Calculated properties

Within r²SCAN+rVV10, Nb3S4 in Pnnm, No. 58 is found to have a volume per atom of 18 Å^3/atom.
Within r²SCAN+rVV10, ordered In0.5Ga1.5S3 in C2/m, No. 12 is found to have a volume per atom of 22 Å^3/atom.
Ru2AuYO6 in Cmcm, No. 63 was studied in r2SCAN, where its volume per atom equals 13 Å^3/atom.
W3N5 in Cm, No. 8 was studied in r2SCAN, where its volume per atom equals 10 Å^3/atom.